## Y₂Ge₂Te₅ (P3m1), P3m1 order with 43% unlike pairs
rVV10 results
energy relative to the P-3m1 ordering with 29% unlike pairs: 17.70 meV/atom

## Ge₂As₂Te₅ (P3m1), P3m1 order with 29% unlike pairs
r²SCAN results
remark: doubtful: it includes the strain energy of another functional's geometry
energy relative to the P-3m1 ordering with 29% unlike pairs: -8.185 meV/atom